With r2SCAN, we obtain for yttrium zinc germanide (Y2Zn6Ge3) (P-62m, no. 189) an interband part of Im ε(ω) at a photon energy of 3 eV of 23 and an interband part of Im ε(ω) at a photon energy of 5 eV of 8.2.